First-principles data

Crystal	Symmetry	Case	Functional	Remark	net spin moment [μB/atom]	experiment
hexagonal gadolinium(III) oxide	P-3m1	(10-10) plane strained biaxially by -3.6%, remaining dimensions unchanged	PBEsol+SOC	-	2.78	-
RuSi (ruthenium monosilicide)	P4/nmm	constrained to the PtSi lattice	DFT (r2SCAN)	-	0.35	-
CrIr3	Pm-3m	under biaxial strain of -1.5% in the (110) plane	DFT (LDA)	-	0.26	-
FeIrNi	I4mm	-	MN15-L	-	1.47	-
LaNiSb	F-43m	constrained to the LuNiSb lattice	DFT (r2SCAN)	-	0.00	-
tetragonal rutile vanadium dioxide	-	(110) plane strained biaxially by +1.5%, remaining dimensions unchanged	rev-vdW-DF2	-	0.33	-
CrC	Fm-3m	+1.6% biaxial strain in the (110) plane, other dimensions held	DFT (PBEsol)	-	0.52	-
YScCuNi	F-43m	constrained to the YScIrNi lattice	DFT (PBEsol)	-	0.00	-
CoRh2Pt	I-4m2	constrained to the RuRh2Pt lattice	WC	-	0.62	-
SrNi2Cu3	P6/mmm	constrained to the SrNi2Zn3 lattice	BLYP	-	0.00	-
BaCrF6	R-3m	under 4 GPa pressure	r2SCAN+rVV10	-	0.25	-
Pb2MnO3	Immm	-	DFT (PBEsol)	not the ground state	0.55	-
Cd2Fe3Si	R-3m	-	rVV10+SOC	-	0.99	-
Ti3Mg2	R-3m	under biaxial strain of -1.6% in the (0001) plane	LDA (VWN)	-	0.30	-
Na2MoBr6	R-3	-	DFT (PBEsol)	-	0.22	-
ScFeO3	R-3c	-	hybrid DFT (HSE06)	-	1.00	-
MnIrCoGe	F-43m	under 3 GPa pressure	WC	-	1.25	-
Mg2Mn3O8	P63mc	-	DFT (PBEsol)	-	0.69	-
DyMn2Si2	I4/mmm	-	WC	-	0.97	saturation moment per atom = 1.31 μB (ThCr2Si2 type, powder, 4.2 K, at 20 kOe, Faraday method)
VCo3Al2	P4/mmm	-2.4% uniaxial strain along [001]	DFT (PBEsol)	-	0.35	-
AuFe2Zn	P4/mmm	-	DFT (r2SCAN)	-	1.42	-
IrCo2AlGa2	I4mm	-	HSE03	-	0.35	-
Co2Pt8ZnCd	I4/mmm	-	rev-vdW-DF2	-	0.44	-
Cs2NiPdCoS4	C2/m	-	DFT (PBEsol)	-	0.11	-
CsCl-type cobalt monosilicide	Pm-3m	+1% strain along [001], no Poisson relaxation	hybrid DFT (HSE06)	-	0.47	-
Fe3AlNi2	P3m1	-	HISS	-	1.76	-
CoAl4As4Se	R3m	-	optB88-vdW	-	0.28	-
CaCo2Si2	I4/mmm	on the lattice of CaAg2Si2	hybrid DFT (HSE06)	-	0.64	-
Ti2CrMn2Fe	C2/m	constrained to the Zr2CrMn2Fe lattice	DFT (PBEsol)	doubtful	0.47	-
YCrF6	R-3	under biaxial strain of -4.5% in the (0001) plane	HLE17	-	0.38	-
cubic perovskite RbVF3	-	-	r2SCAN+D3(BJ)	-	0.00	-
TiCu7	Fm-3m	on the lattice of TiIr7	WC	doubtful	0.10	-